[rev-vdW-DF2] S in place of one Ni atom 5.0 Å below the Ni/Si-terminated NiSi(010) surface, axes b < a < c: height of S above the clean surface's top atoms = -4.90 Å, displacement of S from the lattice site = 0.60 Å, distance from S to the nearest Si = 2.25 Å, distance from S to the nearest Ni = 2.25 Å, Bader charge of S = -1.23 e, largest displacement of a host atom = 0.35 Å
[rev-vdW-DF2] one sulfur atom incorporated substitutionally on the tantalum sublattice 0.9 Å beneath the epsilon-TaN(10-11) surface terminated by nitrogen, S displaced from the lattice site after relaxation (remark: metastable, as the impurity lies over 1 eV lower away from the site): height of S above the clean surface's top atoms = -0.15 Å, displacement of S from the lattice site = 1.48 Å, distance from S to the nearest N = 1.78 Å, distance from S to the nearest Ta = 2.51 Å, Bader charge of S = -0.19 e, largest displacement of a host atom = 1.14 Å
[rev-vdW-DF2] substitutional S at the Ti site 3.8 Å below the Si/Ti-terminated Ti5Si3(0001) surface: height of S above the clean surface's top atoms = -3.86 Å, displacement of S from the lattice site = 0.66 Å, distance from S to the nearest Si = 2.37 Å, distance from S to the nearest Ti = 2.46 Å, Bader charge of S = -1.22 e, largest displacement of a host atom = 0.31 Å
[rev-vdW-DF2] S/Rh(110), sulfur coverage of 1.6 nm⁻², most stable position: height of S above the clean surface's top atoms = 0.98 Å, distance from S to the nearest Rh = 2.30 Å, Bader charge of S = -0.37 e
[rev-vdW-DF2] substitutional S at a top-layer Sc site of the Sc-terminated ScSi(010) surface, b > a > c, S off-site after relaxation (remark: metastable, as the impurity lies over 1 eV lower away from the site): height of S above the clean surface's top atoms = 0.53 Å, displacement of S from the lattice site = 1.52 Å, distance from S to the nearest Si = 2.33 Å, distance from S to the nearest Sc = 2.48 Å, Bader charge of S = -1.15 e, largest displacement of a host atom = 0.19 Å